tetragonal Y-Ru-Pd compound Y₅RuPd₄ (space group P4/mmm) / DFT (r2SCAN) / Ru-site V_zz 3.21 ×10²¹ V/m² / η of the EFG at Ru 0.00 / absolute value of the nuclear quadrupole coupling constant of ruthenium 35.7 MHz / Ru NQR frequency ν_NQR (highest line) 10.7 MHz
monoclinic Sr-Pd-Ag compound Sr₆Pd₃Ag (space group P2₁/m) / DFT (r2SCAN) / ΔE_f -0.4 eV per atom